Calculated properties

Compound; Symmetry; System; Functional; Result
TiWMo4Cr2C8; #42; -; vdW-DF-C09; electronic density of states near the Fermi level (within about 0.4 eV) 0.456 states/eV per atom
Pt4Ni3PdAu4Ga4; I4mm; -; GGA-PBEsol; volume 14 Å³/atom
SnSb11; P3m1; Ge substituting for Sn, 1 in 4; r²SCAN; "unit-cell parameter a 4.299 Å; lattice parameter c 23.37 Å; average of the 6 shortest interatomic distances from the doping site 3.067 Å; lattice volume change on a per-atom basis -0.465 %"
La3Al3TlSn2; #8; -; SevenNet-0 (machine-learned potential); Debye temperature (elastic) 163.8 K